{"compound": "D0c Pt₃Al", "system": "Si at the Al position, sublattice concentration 1/8", "method": "DFT (r2SCAN)", "density of states within about 0.4 eV of the Fermi level [states/eV per atom]": 0.466}
{"compound": "tetragonal Sr₂Cu₄AsSb₃", "space_group": "P4̄m2", "method": "DFT (PBEsol)", "density of states within about 0.4 eV of the Fermi level [states/eV per atom]": 0.297}
{"compound": "orthorhombic GaAl₄Se₇", "space_group": "Pmn2₁", "method": "DFT-LDA", "remark": "doubtful: the average over energy may be far from the value at the Fermi level itself, and can even change the other way", "density of states within about 0.4 eV of the Fermi level [states/eV per atom]": 0.229}
{"compound": "tetragonal MoNi₂Si₂", "space_group": "P4/mbm", "method": "mBEEF", "density of states within about 0.4 eV of the Fermi level [states/eV per atom]": 0.203}
{"compound": "tetragonal TiV₅Pd₂", "space_group": "P4̄m2", "method": "DFT (r2SCAN)", "density of states within about 0.4 eV of the Fermi level [states/eV per atom]": 1.129}
{"compound": "tetragonal WCrCo₂", "space_group": "P4/mmm", "system": "Ta at the W position, sublattice concentration 1/8", "method": "hybrid DFT (HSE06)", "density of states within about 0.4 eV of the Fermi level [states/eV per atom]": 0.438}
{"compound": "tetragonal Ni₃Au", "space_group": "I4/mmm", "system": "Li at the Ni position (site 1 of 2), 16.7% Li-doped", "method": "mBEEF", "density of states within about 0.4 eV of the Fermi level [states/eV per atom]": 0.624, "spin polarisation near the Fermi level [%]": -55.04, "net spin moment of the cell [μB]": 3.715, "largest spin moment on one atom [μB]": 0.827}
{"compound": "Ba2Ag4InSn3", "space_group": "P-4m2", "system": "neutral Ag vacancy (site 2 of 3), 30-atom cell", "method": "optB88-vdW", "density of states within about 0.4 eV of the Fermi level [states/eV per atom]": 0.545}
{"compound": "orthorhombic ZrTaMo₂S₈", "space_group": "Pmm2", "method": "GFN1-xTB (tight binding)", "remark": "doubtful: it relaxed to a cell whose proportions differ from the given one's by over 8%", "density of states within about 0.4 eV of the Fermi level [states/eV per atom]": 0.604}
{"compound": "NiAs-type IrSn", "method": "OFR2", "density of states within about 0.4 eV of the Fermi level [states/eV per atom]": 0.426}
{"compound": "hexagonal CdB₂", "space_group": "P6/mmm", "method": "DFT (r2SCAN)", "density of states within about 0.4 eV of the Fermi level [states/eV per atom]": 0.223}
{"compound": "BePbSb2", "space_group": "I-42d", "method": "DFT-LDA", "density of states within about 0.4 eV of the Fermi level [states/eV per atom]": 0.183}
{"compound": "trigonal Zr₃NbGa₂C₂", "space_group": "P3m1", "system": "neutral C vacancy defect (next to 6 Zr), 32-atom supercell", "method": "hybrid DFT (HSE06)", "density of states within about 0.4 eV of the Fermi level [states/eV per atom]": 0.311}
{"compound": "Hf6TiN7", "space_group": "R-3m", "system": "Zr substituting for Hf (site 1 of 3), 16.7% Zr", "method": "DFT (r2SCAN)", "density of states within about 0.4 eV of the Fermi level [states/eV per atom]": 0.317}
{"compound": "orthorhombic Sr₂Cu₃O₅", "space_group": "Cmmm", "method": "SCAN+rVV10", "density of states within about 0.4 eV of the Fermi level [states/eV per atom]": 0.256}
{"compound": "Ba2RhPdGa", "space_group": "P4/nmm", "method": "r2SCAN+SOC", "density of states within about 0.4 eV of the Fermi level [states/eV per atom]": 0.410}